Calculated properties

| crystal | case | theory | remark | result |
|---|---|---|---|---|
| amorphous GaZnO_x (Ga/Zn = 1/2) | O atom (neighbours Zn at 1.97 Å (which has 4 O), Zn at 1.99 Å (4 O), Ga at 2.06 Å (5 O), Zn at 2.11 Å (5 O); 2.62 Å from the defect) at an O vacancy (charge +2; the missing O was bonded to 4 Zn; nearest metals Zn at 2.2 Å, Zn at 2.6 Å, Zn at 3.0 Å, Ga at 3.1 Å and Zn at 3.2 Å) | HSE06 on r2SCAN geometries | such values missed their lab check; a learned potential made the glass; the sign means little, as η is near 1 | C_Q(¹⁷O) -2.41 MHz; asymmetry parameter of the nuclear quadrupole interaction 1 |
| amorphous In-Ga-Zn-O (In:Ga:Zn = 2:1:2) | O atom (bonded to 1 In, 1 Ga and 1 Zn at 1.88 to 2.09 Å), non-defective cell, melt-quench realization 2 | r2SCAN with semicore states | such values missed their lab check; a learned potential made the glass | C_Q(¹⁷O) 4.69 MHz |
| amorphous InGaZnO4 of low density (5.24 g/cm³) | O atom (bonded to 1 In, 1 Ga and 1 Zn; 3.45 Å from the defect) at interstitial H (charge +1; as a hydroxyl; nearest metals In at 2.4 Å, In at 2.6 Å, Ga at 2.9 Å, Ga at 3.0 Å and Zn at 3.2 Å) | r2SCAN | such values missed their lab check; a learned potential made the glass | C_Q(¹⁷O) 5.09 MHz; asymmetry parameter of the nuclear quadrupole interaction 0.33 |
| amorphous In-Ga-Zn-O (In:Ga:Zn = 2:1:1) | O atom (bonded to 2 In and 2 Zn at 1.95 to 2.21 Å), non-defective cell, melt-quench realization 5 | r2SCAN | such values missed their lab check; a learned potential made the glass | C_Q(¹⁷O) 0.94 MHz; asymmetry parameter of the nuclear quadrupole interaction 0.47 |
| amorphous In-Ga-Zn-O (In:Ga:Zn = 4:2:3) | O atom (bonded to 1 In, 1 Ga and 1 Zn; 3.23 Å from the defect) at an O vacancy holding one H (charge -1; as H on metal; the missing O was bonded to 1 In, 1 Ga and 2 Zn; nearest metals Zn at 1.6 Å, In at 2.0 Å, In at 2.2 Å, Zn at 2.3 Å and Ga at 3.0 Å) | HSE06 on r2SCAN geometries | such values missed their lab check; a learned potential made the glass; it may ionize in a larger cell; metals trap two of the electrons, and in HSE06 such forms are almost never as stable as charge +1 | C_Q(¹⁷O) 6.06 MHz |
| amorphous In-Ga-Zn-O (In:Ga:Zn = 4:1:1) | O atom (bonded to 2 In and 2 Zn; 3.56 Å from the defect) at interstitial H (charge +1; as a hydroxyl; nearest metals In at 2.6 Å, In at 2.6 Å, In at 2.7 Å, In at 3.2 Å and In at 3.5 Å) | r2SCAN | such values missed their lab check; a learned potential made the glass; the structure isn't a minimum in HSE06 | C_Q(¹⁷O) -2.56 MHz; asymmetry parameter of the nuclear quadrupole interaction 0.76 |
| amorphous In-Ga-Zn-O (In:Ga:Zn = 1:1:4) | O atom (bonded to 1 In, 1 Ga and 2 Zn; 3.09 Å from the defect) at interstitial H (charge -1; as H on metal; nearest metals In at 1.8 Å, In at 2.0 Å, Zn at 3.0 Å, Zn at 3.0 Å and Zn at 3.2 Å) | HSE06 on r2SCAN geometries | such values missed their lab check; a learned potential made the glass; usually not the lowest form at this charge; includes a lasting rearrangement of the glass | C_Q(¹⁷O) 3.24 MHz |
| amorphous In-Ga-Zn-O (In:Ga:Zn = 10:1:1) | O atom (bonded to 3 In; 2.59 Å from the defect) at an O vacancy (charge 0; the missing O was bonded to 3 In; nearest metals In at 1.8 Å, In at 1.8 Å, In at 3.0 Å, In at 3.2 Å and In at 3.5 Å) | LAK on r2SCAN geometries | such values missed their lab check; a learned potential made the glass | C_Q(¹⁷O) 2.70 MHz |
| amorphous GaZnO_x (Ga/Zn = 5/1) | O atom (bonded to 2 Ga and 1 Zn; 2.63 Å from the defect) at interstitial H (charge -1; as a hydroxyl; nearest metals Ga at 2.4 Å, Ga at 2.6 Å, Ga at 2.6 Å, Ga at 2.8 Å and Zn at 2.8 Å) | r2SCAN | such values missed their lab check; a learned potential made the glass; it may ionize in a larger cell; metals trap two of the electrons, and in HSE06 such forms are almost never as stable as charge +1; includes a lasting rearrangement of the glass | C_Q(¹⁷O) 5.33 MHz; asymmetry parameter of the nuclear quadrupole interaction 0.19 |
| amorphous GaZnO_x (Ga/Zn = 1/1) | O atom (bonded to 2 Ga and 1 Zn at 1.84 to 1.98 Å), non-defective cell, melt-quench realization 2 | LAK on r2SCAN geometries | such values missed their lab check; a learned potential made the glass | C_Q(¹⁷O) 4.25 MHz |
| amorphous InZnO_x (In/Zn = 1/1) | O atom (bonded to 3 In and 1 Zn; 2.73 Å from the defect) at an O vacancy (charge 0; the missing O was bonded to 3 In; nearest metals In at 1.8 Å, In at 1.9 Å, In at 2.7 Å, Zn at 3.0 Å and Zn at 3.3 Å) | r2SCAN | such values missed their lab check; a learned potential made the glass; the sign means little, as η is near 1 | C_Q(¹⁷O) 2.05 MHz; asymmetry parameter of the nuclear quadrupole interaction 0.94 |
| amorphous InZnO_x (In/Zn = 1/3) | O atom (bonded to 2 In and 2 Zn at 1.96 to 2.19 Å), non-defective cell, melt-quench realization 3 | LAK on r2SCAN geometries | such values missed their lab check; a learned potential made the glass | C_Q(¹⁷O) -1.79 MHz |
| amorphous In-Ga-Zn-O (In:Ga:Zn = 5:1:6) | O atom (bonded to 2 In and 2 Zn at 1.90 to 2.21 Å), non-defective cell, melt-quench realization 4 | HSE06 on r2SCAN geometries | such values missed their lab check; a learned potential made the glass | C_Q(¹⁷O) 1.28 MHz |
| amorphous In-Ga oxide (In:Ga = 1:2) | O atom (bonded to 1 In and 2 Ga at 1.83 to 2.28 Å), defect-free, quenched sample 2 | r2SCAN | such values missed their lab check; a learned potential made the glass | C_Q(¹⁷O) -5.28 MHz; asymmetry parameter of the nuclear quadrupole interaction 0.82 |
| amorphous In-Zn oxide (In:Zn = 1:2) | O atom (bonded to 1 In and 3 Zn; 3.92 Å from the defect) at interstitial H (charge +1; as a hydroxyl; nearest metals Zn at 2.5 Å, Zn at 2.5 Å, In at 2.7 Å, In at 2.9 Å and Zn at 3.1 Å) | LAK on r2SCAN geometries | such values missed their lab check; a learned potential made the glass; includes a lasting rearrangement of the glass | C_Q(¹⁷O) 1.39 MHz |
| a-Ga2O3 | O atom (bonded to 3 Ga; 2.90 Å from the defect) at an O vacancy holding one H (charge -1; as H on metal; the missing O was bonded to 3 Ga; nearest metals Ga at 1.6 Å, Ga at 1.9 Å, Ga at 2.4 Å, Ga at 3.2 Å and Ga at 3.5 Å) | LAK on r2SCAN geometries | such values missed their lab check; a learned potential made the glass; metals trap two of the electrons, and in HSE06 such forms are almost never as stable as charge +1 | C_Q(¹⁷O) 3.60 MHz |
| amorphous In-Ga-Zn oxide (In:Ga:Zn = 5:1:3) | O atom (bonded to 4 In; 3.98 Å from the defect) at an O vacancy holding two H (charge +2; as one H on metal and a hydroxyl; the missing O was bonded to 3 In and 1 Zn; nearest metals In at 2.0 Å, In at 2.5 Å, In at 2.6 Å, Zn at 2.6 Å and In at 3.6 Å) | HSE06 on r2SCAN geometries | such values missed their lab check; a learned potential made the glass | C_Q(¹⁷O) -2.25 MHz |
| amorphous In-Ga-Zn-O (In:Ga:Zn = 3:1:1) | O atom (bonded to 1 In and 2 Ga; 1.65 Å from the defect) at an O vacancy holding two H (charge +2; as one H on metal and a hydroxyl; the missing O was bonded to 3 In and 1 Ga; nearest metals Ga at 1.7 Å, In at 2.3 Å, In at 2.6 Å, In at 2.9 Å and In at 3.3 Å) | r2SCAN | such values missed their lab check; a learned potential made the glass | C_Q(¹⁷O) 3.72 MHz; asymmetry parameter of the nuclear quadrupole interaction 0.25 |
| amorphous In-Ga-Zn-O (In:Ga:Zn = 3:2:1) | O atom (bonded to 3 In; to 2 In and 1 Ga without the defect; 1.79 Å from the defect) at an O vacancy (charge +2; the missing O was bonded to 2 In and 1 Ga; nearest metals In at 2.0 Å, In at 2.4 Å, Ga at 2.6 Å, Ga at 3.0 Å and Ga at 3.4 Å) | LAK on r2SCAN geometries | such values missed their lab check; a learned potential made the glass | C_Q(¹⁷O) 3.40 MHz |